{"compound": "calcite-type nickel(II) carbonate", "method": "HSE06+D3", "remark": "D3 may have made this false", "calculated smallest direct gap [eV]": 5.43}
{"compound": "LuCo3 intermetallic", "space_group": "R-3m", "method": "r²SCAN", "average volume per atom [Å³ per atom]": 14.1}